r²SCAN+rVV10 gives monoclinic (P21/c) Hf0.5Zr0.5O2 with N on 3.12% of the anion sites and compensating vacancies on 1.56% of the O sites (stress-free, one quasi-random Hf16Zr16O61N2 cell) a mean BEC of Hf of 5.13 e, a mean BEC of Zr of 5.23 e, a mean BEC of O of -2.61 e and a mean BEC of N of -3.12 e.
B2GP-PLYP-D3(BJ)//ωB97X-D3(BJ) gives the gas-phase ion-pair formation e⁻ + ScHEt2 → ScEt2⁺ (rearranged) + H⁻ + e⁻ (remark: not checked against measurements) a thermodynamic threshold (T = 0 K) of 7.96 eV.
ωB97X-D3(BJ) gives gaseous Rh(EtCp)⁻ (quartet, anion of: (ethylcyclopentadienyl)rhodium) a Hirshfeld charge on Rh of -0.35 e, a Hirshfeld partial charge on the C5H4Et ligand of -0.65 e, a Hirshfeld atomic spin population of rhodium of 2.58 and a Hirshfeld spin population on the ethylcyclopentadienyl ligand of 0.42.
B3LYP-D4/C-PCM with 12 explicit outer waters gives the [Ti(C3H6NO2)(OH)3(H2O)] species in an aqueous medium (octahedral, singlet, ligand bound by 1 amine N and 1 carboxyl O; ligand, in any protonation state: L-alaninate) an avg. d(Ti–O_carboxyl) of 2.032 Å, an avg. d(Ti–N_amine) of 2.246 Å, a mean bond length ⟨Ti–OH⟩ of 1.848 Å, an average Ti–OH₂ bond length of 2.266 Å, a number of H-bonds donated by the solute to the outer waters of 5 and a number of hydrogen bonds donated to the solute by outer-shell water molecules of 6.
transition-state theory on RPBE//r²SCAN+rVV10 gives the reaction Si3H8(g) → Si2H5* + SiH3* (dissociative adsorption) at neighbouring atoms of two dimers in one row (bare Si and bare Si) on otherwise H-covered Si(001) with a (2×1) reconstruction (2.36 nm² cell) (remark: r2SCAN+rVV10 missed its lab check on barriers) a decadic logarithm of the rate per available site in 1/s, from the gas phase over the barrier, at 1 Torr and 400 °C of -3.8, a decadic logarithm of the rate per available site in 1/s, from the gas phase over the barrier, at 1 Torr and 600 °C of -2.7, a decadic logarithm of the rate per available site in 1/s, from the gas phase over the barrier, at 1 Torr and 800 °C of -1.9 and a decadic logarithm of the rate per available site in 1/s, from the gas phase over the barrier, at 1 Torr and 1000 °C of -1.4.
LAK on r²SCAN geometries gives a Zn atom (bonded to 4 O at 1.89 to 2.19 Å) in amorphous InGaZnO4 cooled from the melt at 3 K/ps (defect-free, quenched sample 3) (remark: such values missed their lab check; a learned potential made the glass) an electric quadrupole interaction constant C_Q(⁶⁷Zn) of 29.5 MHz.
RPBE gives tetragonal MoSi2 (space group No. 139) (C11b structure, in tension along [100], other stresses relaxed) (remark: the same calculation in r2SCAN missed its lab check; in r2SCAN an instability sets in before the peak) a tensile σ_ideal (first true-stress peak) of 34.2 GPa.
LAK + Boltzmann transport with a constant mean free path predicts that Mo5Ge3C (space group P63/mcm) (r2SCAN structure) (remark: the same calculation in r2SCAN missed its lab check; so anisotropic that a polycrystal's value can lie far from the mean) has a Hall carrier density at 295 K from the absolute value of the average Hall coefficient of 3.45 ×10²² cm⁻³ and a carrier Hall mobility normalised to a mean free path of 1 nm at 295 K of 1.14 cm2/V·s.
ωB97M-V//r²SCAN+rVV10 gives the ligand transfer F* + GaCl3 → Cl* + GaFCl2, which hands Cl to a top Al atom (originally bonded to 5 F) on α-AlF3(01-12), 5c site (1.92 nm² cell) (remark: r2SCAN+rVV10 missed its lab check on barriers; no saddle was found; the ligand ends on another atom) a reaction barrier with respect to the adsorbed reactant of 2.48 eV.
r²SCAN+rVV10 predicts that the reaction RuCp2 → Ru(C5H5)* + C5H5* (RuCp2 = bis(cyclopentadienyl)ruthenium) on clean Pt(111) surface (1.07 nm² cell) (remark: this method missed its lab check on barriers; a higher saddle may lie on the way; its electronic state is in doubt) has an ETS relative to the separated reactants of -2.03 eV.
B2GP-PLYP-D3(BJ)//ωB97X-D3(BJ) gives electron-impact cracking of GeCl3(OSiH3) gas to GeCl3⁺ + SiH3O + 2e⁻ (remark: not checked against measurements) a thermodynamic threshold (T = 0 K) of 12.90 eV.
r²SCAN+rVV10//rev-vdW-DF2 predicts that Me-amd adsorbed on Al-terminated RuAl(100) (Me-amd: N,N'-dimethylacetamidinate) (remark: the same calculation in rev-vdW-DF2 missed its lab check) has a ΔEf (vs. CH4(g), NH3(g), H2(g)) of 2.67 eV.
r²SCAN with spin–orbit coupling predicts that MoCo2B4 (space group Immm) (r2SCAN structure, axes a < b < c) has an areal ballistic conductance for transport normal to the (001) plane of 0.390 ×10¹⁵ S/m², an areal ballistic conductance for transport normal to the (100) plane of 0.512 ×10¹⁵ S/m², an areal ballistic conductance for transport normal to the (010) plane of 0.597 ×10¹⁵ S/m², an areal ballistic conductance for transport normal to the (110) plane of 0.575 ×10¹⁵ S/m², an areal ballistic conductance for transport normal to the (101) plane of 0.508 ×10¹⁵ S/m² and an areal ballistic conductance for transport normal to the (011) plane of 0.586 ×10¹⁵ S/m².
PBEsol predicts that polar orthorhombic (Pca21) ZrO2 with Ca on 3.12% of the cation sites and compensating vacancies on 1.56% of the O sites ((111) film at 0% biaxial strain, one quasi-random Zr31CaO63 cell) (remark: not checked against measurements) has a cell parameter a of 5.258 Å, a b of 5.057 Å and a c lattice parameter of 5.090 Å.
r2SCAN predicts that interstitial-site C at the 86° asymmetric boundary joining (8 -9 1 5) and (4 -3 -1 -15) grain surfaces in Ru (hcp) (site ranked 35 of 84 from the most stable by a learned potential, 0.97 solute atoms per nm²) (remark: not checked against measurements) has a segregation energy vs. lowest-energy bulk site in Ru (E_seg < 0: bound) of -0.59 eV.
HSE06 gives fluorine in an interstitial position complexed with fluorine in an interstitial position in 4H-SiC (space group No. 186) (in its lowest form at each charge) (remark: not checked against measurements) a relaxation volume ΔV_rel of the 0 charge state of 16.8 Å3, a slope of the defect formation energy versus biaxial strain in the (001) plane (tensile positive) for charge state 0 of -528 meV/%, a lowest slope of formation energy vs. tensile strain among defect orientations, uniaxial stress along [100], charge 0 of -277 meV/% and a strain derivative of the defect formation energy for uniaxial stress along [100] (tensile strain positive), charge state 0, maximum over defect orientations of -84 meV/%.
r²SCAN with spin–orbit coupling + Boltzmann transport with a constant mean free path gives Lu5Ge3 (space group P63/mcm) (r2SCAN structure) (remark: the same calculation in r2SCAN missed its lab check) a Hall carrier density at 295 K from the absolute value of the average Hall coefficient of 0.516 ×10²² cm⁻³ and a carrier Hall mobility normalised to a mean free path of 1 nm at 295 K of 3.08 cm2/V·s.
HSE06-D3(BJ)//r²SCAN+rVV10 predicts that the reaction Mo(CO)6 → MoC6O6(NH2)* (in which the surface's Si-N bond parts, with what it took from the surface in brackets) at a full inhibitor layer of methanesulfonic acid (bound by MeSO3H + NH2* → CH3SO3* + NH3; 3.4 per nm²) on amorphous Si3N4 with 4.3 NH2 and 4.3 NH per 100 Å² of surface (1.16 nm² cell) (remark: not checked against measurements; an unconfirmed saddle; its edge-sharing tetrahedra may be unusually reactive; one patch of a glass that a learned potential made; the slab has a lower form) has an ETS relative to the separated reactants of 1.63 eV, an energy barrier with respect to the adsorbed state of 2.34 eV and a transition-state energy difference between the inhibited and uninhibited surfaces (inhibited − uninhibited, each at its best site) of 0.75 eV.
r²SCAN with spin–orbit coupling predicts that B31 NiSi (remark: not checked against measurements) has an areal ballistic conductance for transport normal to the (111) plane of 0.609 ×10¹⁵ S/m² and a ⟨G/A⟩ in the ballistic limit, averaged over all plane normals of 0.595 ×10¹⁵ S/m².
r2SCAN predicts that InGaZnO4 (R3m) with Zr on 6.25% of the Ga sites (7.7×10²⁰ cm⁻³) (crystal with Ga and Zn in separate layers, periodic array of neutral dopants, at the undoped r2SCAN lattice, no spin-orbit coupling) (remark: the same calculation in HSE06 missed its lab check) has a m*_opt ∥ c (undoped host, rigid bands, same n) of 0.395 m₀ and an optical effective mass perpendicular to the c axis (undoped host, rigid bands, same electron concentration) of 0.389 m₀.
RPBE on r²SCAN+rVV10 geometries predicts that a lone Hf atom on a free-standing graphene membrane with a 21.8° tilt grain boundary consisting of pentagons and heptagons (remark: the same calculation in r2SCAN+rVV10 missed its lab check) has a maximum binding energy over all sites, relative to the free atom (positive = bound) of 1.89 eV, a transition-state energy relative to the isolated atom, for passage through the sheet of 1.92 eV, a lowest-energy-site energy with respect to an adatom on the pristine monolayer of -1.01 eV and a transition-state energy for passing through the sheet, relative to an adatom on the pristine sheet of 2.81 eV.
r²SCAN+rVV10 predicts that Al on Ge's site in alpha-GeTe (space group R3m) has a Q_Bader(Al), q = +1 of 1.74 e, a Q_Bader(Al), q = 0 of 1.40 e and a Q_Bader(Al), q = -1 of 1.09 e.
LDA on r²SCAN geometries gives slip by 1/2[1-10] on the (111) plane in cubic AlSb (space group No. 216) (in the shuffle set, with 10×10²⁰ free holes per cm³) (remark: not checked against measurements) an unstable stacking fault energy γ_usf with in-plane relaxation also allowed of 706 mJ/m².
harmonic transition-state theory on optB88-vdW//rev-vdW-DF2 gives splitting of CHCHCHCHCHC* into CHCHCH* + CHCHC* on the mixed nitrogen/titanium-terminated TiN(100) surface (remark: the same calculation in rev-vdW-DF2 missed its lab check on barriers; the saddle has no imaginary mode on a rigid slab) a log10(k1/s⁻¹), forward step, T = 200 °C of -7.0, a log10(k1/s⁻¹), forward step, T = 300 °C of -3.6, a log10(k1/s⁻¹), forward step, T = 400 °C of -1.2 and a log10 of the reverse reaction rate per site in s⁻¹ at unit coverages and 300 °C of 5.9.